Computed values

Calculations on Al3As2Sb in P3m1, no. 156 (P = 2 GPa) with DFT-PBEsol yield a volume of 24.2 Å³ per atom.